Q: What does ωB97M-V//ωB97X-D3(BJ) give for gaseous RhMe(CO)3 (name: tricarbonyl(methyl)rhodium) (remark: not checked against measurements)?
A: The vertical ionisation energy (VIE) is 8.34 eV, the ionization energy (adiabatic) is 8.05 eV, the vertical first electron affinity is 0.68 eV, the adiabatic electron affinity Eea is 0.84 eV and the anion VDE is 1.05 eV.

Q: What does ωB97M-V//ωB97X-D3(BJ) give for gaseous CuS (name: copper monosulfide) (remark: not checked against measurements)?
A: The vertical ionisation energy (VIE) is 8.58 eV, the ionization energy (adiabatic) is 8.59 eV, the vertical first electron affinity is 1.89 eV, the adiabatic electron affinity Eea is 1.91 eV and the anion VDE is 1.90 eV.

Task: estimate the B2GP-PLYP-D3(BJ)//ωB97X-D3(BJ) result for gaseous Ti(NMe2)(OH) (name: (dimethylamido)(hydroxo)titanium) (remark: not checked against measurements).
Answer: vertical ionisation energy (VIE) 6.24 eV and ionization energy (adiabatic) 6.09 eV

Q: What does ωB97M-V//ωB97X-D3(BJ) give for gaseous SbBr2 (name: antimony dibromide) (remark: not checked against measurements)?
A: The vertical ionisation energy (VIE) is 8.23 eV, the ionization energy (adiabatic) is 8.15 eV and the vertical first electron affinity is 1.78 eV.

Q: What does r2SCAN-D4//ωB97X-D3(BJ) give for gaseous PBr2 (name: phosphorus dibromide) (remark: not checked against measurements)?
A: The vertical ionisation energy (VIE) is 8.55 eV, the ionization energy (adiabatic) is 8.47 eV, the vertical first electron affinity is 1.40 eV, the adiabatic electron affinity Eea is 1.62 eV and the anion VDE is 1.72 eV.

Q: What does CCSD(T)//ωB97X-D3(BJ) give for gaseous YOBr (name: bromooxoyttrium) (remark: not checked against measurements)?
A: The vertical ionisation energy (VIE) is 9.41 eV, the ionization energy (adiabatic) is 9.05 eV, the vertical first electron affinity is 1.36 eV, the adiabatic electron affinity Eea is 1.48 eV and the anion VDE is 1.50 eV.

Q: What does PBE0-D3(BJ)//ωB97X-D3(BJ) give for gaseous V(O)Me2 (name: dimethyloxovanadium) (remark: not checked against measurements)?
A: The vertical ionisation energy (VIE) is 8.48 eV, the ionization energy (adiabatic) is 8.15 eV, the vertical first electron affinity is 0.87 eV, the adiabatic electron affinity Eea is 1.57 eV and the anion VDE is 1.95 eV.

Q: What does r2SCAN-D4//ωB97X-D3(BJ) give for gaseous In(SiMe3)Cl2 (name: dichloro(trimethylsilyl)indium) (remark: not checked against measurements)?
A: The vertical ionisation energy (VIE) is 9.08 eV, the ionization energy (adiabatic) is 8.46 eV, the vertical first electron affinity is 0.56 eV, the adiabatic electron affinity Eea is 1.60 eV and the anion VDE is 2.45 eV.

Task: estimate the r2SCAN-D4//ωB97X-D3(BJ) result for gaseous Sc(NH2) (name: amidoscandium) (remark: not checked against measurements; not a one-electron transition, so may not be a spectrum's first strong band).
Answer: vertical ionisation energy (VIE) 5.87 eV

Task: estimate the B2GP-PLYP-D3(BJ)//ωB97X-D3(BJ) result for gaseous ZnMe(SMe) (name: (methanethiolato)(methyl)zinc) (remark: not checked against measurements).
Answer: vertical ionisation energy (VIE) 8.65 eV and ionization energy (adiabatic) 8.49 eV

Task: estimate the PBE0-D3(BJ)//ωB97X-D3(BJ) result for gaseous MoCp(CO)2(NO) (name: dicarbonyl(cyclopentadienyl)(nitrosyl)molybdenum) (remark: not checked against measurements; the double hybrid and the other functionals disagree).
Answer: vertical ionisation energy (VIE) 7.83 eV and ionization energy (adiabatic) 7.59 eV

Q: What does B2GP-PLYP-D3(BJ)//ωB97X-D3(BJ) give for gaseous CCl2Br2 (name: dibromodichloromethane)?
A: The vertical ionisation energy (VIE) is 10.45 eV.

Task: estimate the r2SCAN-D4//ωB97X-D3(BJ) result for gaseous Ge(vinyl)3 (name: trivinylgermanium) (remark: not checked against measurements).
Answer: vertical ionisation energy (VIE) 6.92 eV, ionization energy (adiabatic) 6.23 eV, vertical first electron affinity 1.03 eV, adiabatic electron affinity Eea 1.55 eV and anion VDE 2.13 eV

Q: What does ωB97M-V//ωB97X-D3(BJ) give for gaseous SnH(NMe2)2 (name: bis(dimethylamido)hydridotin) (remark: not checked against measurements; spin-contaminated)?
A: The vertical ionisation energy (VIE) is 6.97 eV.

Q: What does PBE0-D3(BJ)//ωB97X-D3(BJ) give for gaseous TiI2 (name: titanium diiodide)?
A: The vertical ionisation energy (VIE) is 8.06 eV.

Task: estimate the ωB97M-V//ωB97X-D3(BJ) result for gaseous B(OMe)2 (name: dimethoxoboron) (remark: not checked against measurements).
Answer: vertical ionisation energy (VIE) 7.75 eV, ionization energy (adiabatic) 5.88 eV, vertical first electron affinity 0.20 eV, adiabatic electron affinity Eea 0.54 eV and anion VDE 0.90 eV

Task: estimate the PBE0-D3(BJ)//ωB97X-D3(BJ) result for gaseous Zr(OH)3 (name: trihydroxozirconium) (remark: not checked against measurements).
Answer: vertical ionisation energy (VIE) 6.56 eV, ionization energy (adiabatic) 6.33 eV, vertical first electron affinity 0.06 eV, adiabatic electron affinity Eea 0.21 eV and anion VDE 0.68 eV

Q: What does CCSD(T)//ωB97X-D3(BJ) give for gaseous BHF (name: fluorohydridoboron) (remark: not checked against measurements)?
A: The vertical ionisation energy (VIE) is 9.17 eV, the vertical first electron affinity is 0.06 eV, the adiabatic electron affinity Eea is 0.34 eV and the anion VDE is 0.65 eV.

Task: estimate the B2GP-PLYP-D3(BJ)//ωB97X-D3(BJ) result for gaseous AsOCl2 (name: dichlorooxoarsenic) (remark: not checked against measurements).
Answer: vertical ionisation energy (VIE) 10.83 eV, ionization energy (adiabatic) 9.36 eV, vertical first electron affinity 3.73 eV, adiabatic electron affinity Eea 4.38 eV and anion VDE 4.83 eV

Q: What does PBE0-D3(BJ)//ωB97X-D3(BJ) give for gaseous TiI4 (name: titanium tetraiodide)?
A: The vertical ionisation energy (VIE) is 9.02 eV.

Task: estimate the ωB97M-V//ωB97X-D3(BJ) result for gaseous ZnI2 (name: zinc diiodide).
Answer: vertical ionisation energy (VIE) 9.75 eV

Q: What does ωB97M-V//ωB97X-D3(BJ) give for gaseous GaCl2(dmp) (name: dichloro(3-dimethylaminopropyl)gallium) (remark: not checked against measurements)?
A: The vertical ionisation energy (VIE) is 9.55 eV, the ionization energy (adiabatic) is 8.54 eV, the adiabatic EA with rearrangement of the anion is 0.12 eV and the VDE of the rearranged anion is 2.34 eV.

Q: What does CCSD(T)//ωB97X-D3(BJ) give for gaseous C2F6 (name: hexafluoroethane)?
A: The vertical ionisation energy (VIE) is 14.52 eV and the ionization energy (adiabatic) is 12.66 eV.

Q: What does B2GP-PLYP-D3(BJ)//ωB97X-D3(BJ) give for gaseous CHCl (name: chloromethylene) (remark: a ground state's spin is unsure)?
A: The vertical ionisation energy (VIE) is 9.63 eV, the ionization energy (adiabatic) is 9.00 eV and the adiabatic electron affinity Eea is 1.24 eV.